Simulation summary

crystal & space group & system & theory & result \\
\hline
BiIn2Te4 & P4/nnc & (110) surface, ending in half a plane of Bi over Te & r²SCAN+rVV10 & outer atoms move out from slab middle (Bi) -0.56 Å \\
monoclinic Na$_{2}$VO(P$_{2}$O$_{7}$) & P2$_{1}$/c & (110) slab, top layer O, then O and O & r²SCAN+U & outer atoms move out from slab middle (O) 0.68 Å \\
trigonal CsAu$_{3}$Se$_{2}$(0001) surface & P$\bar{3}$m1 & top layer half a plane of Cs, then Se & r²SCAN+rVV10 & outer atoms move out from slab middle (Cs) -0.42 Å \\
Co5Ga6 & Immm & (001) surface, ending in Co over CoGa2 & r2SCAN & outer atoms move out from slab middle (Co) -0.03 Å \\
Ba3SrBiO6 & R-3 & (11-20) surface, ending in Ba2O over O & r2SCAN & outer atoms move out from slab middle (O) -0.18 Å; outer atoms move out from slab middle (Ba) -0.23 Å \\
hexagonal Zr$_{5}$CuBi$_{3}$(0001) surface & P6$_{3}$/mcm & top layer half a plane of Zr$_{2}$Cu, then Zr$_{3}$Bi$_{3}$ & r2SCAN & outer atoms move out from slab middle (Zr) -0.24 Å; outer atoms move out from slab middle (Cu) -0.34 Å \\
orthorhombic YAlGe(001) surface & Cmcm & top layer half a plane of Al, then YGe & r2SCAN & outer atoms move out from slab middle (Al) -0.20 Å \\
hexagonal YRu$_{3}$Si$_{2}$(0001) surface & P6/mmm & top layer half a plane of YSi$_{2}$, then 3 Ru & r2SCAN & outer atoms move out from slab middle (Y) -0.32 Å; outer atoms move out from slab middle (Si) -0.08 Å \\